Crystal; Symmetry; Functional; Remark; Magnetic moment [μB/atom]
K2NaScCl6; Fm-3m; r2SCAN+rVV10; -; 0.00
LiP; Pna21; r2SCAN meta-GGA; -; 0.00
rhombohedral AgPaSe3; R3c, #161; r2SCAN+rVV10; -; 0.00
trigonal Co3Ru2Br12; P31m, #157; r2SCAN+U; the magnetic order is undecided; 0.41
tetragonal silver perrhenate; I41/a, #88; r2SCAN+rVV10; -; 0.00
tetragonal SrCaSi2P4; I-4, #82; r2SCAN+rVV10; -; 0.00
ScGeF5; Ama2; r2SCAN+rVV10; -; 0.00
monoclinic NaLu2HF6; C2/m, #12; HSE06 hybrid DFT; -; 0.00
monoclinic Ca2FeZrO6; P21/c, #14; r2SCAN+U; -; 0.00
pharmacolite (CaHAsO4·2H2O); -; r2SCAN+rVV10; -; 0.00
tetragonal RbAuO; I4/mmm, #139; r2SCAN meta-GGA; -; 0.00
orthorhombic LuCo2P; Cmcm, #63; GGA-PBE; -; 0.00